First-principles data

- InAl3As4 (space group P-43m, cubic), substitutional Ca on the In site (CaIn), an ordered alloy: HSE06 distance from the Ca atom to its nearest neighbour, As (charge 0) 2.77 Å, displacement of the Ca atom from the lattice site (charge 0) 0.30 Å, distance from the Ca atom to its nearest neighbour, As (charge -1) 2.74 Å, displacement of the Ca atom from the lattice site (charge -1) 0.02 Å